First-principles data

With PBE, we obtain for As substituting for P (3-fold site) in MoNiP (P-62m) (1 in 9) a lattice parameter along the a axis of 5.879 angstrom, a c lattice constant of 3.762 angstrom, a mean dopant–neighbour distance over the 3 closest atoms of 2.307 angstrom and a relative variation of the volume per atom of 1.172 %.

Calculations on In at the Al position (In_Al) in Ti₂AlN MAX phase (1 of 8 replaced) with PBE yield a lattice parameter along the a axis of 3.006 angstrom, a c lattice constant of 13.70 angstrom, a mean dopant–neighbour distance over the 12 closest atoms of 2.947 angstrom and a relative variation of the volume per atom of 1.218 %.

With PBE, we obtain for MoGeSi (Cmcm) a lattice parameter along the a axis of 4.640 angstrom, a cell parameter along the b axis of 8.074 angstrom and a c lattice constant of 4.634 angstrom.

Calculations on Ge substituting for As in CaCo2As2 (I4/mmm) (25% Ge) with PBE yield a lattice parameter along the a axis of 4.017 angstrom, a c lattice constant of 10.24 angstrom, a mean dopant–neighbour distance over the 4 closest atoms of 2.342 angstrom and a relative variation of the volume per atom of -0.470 %.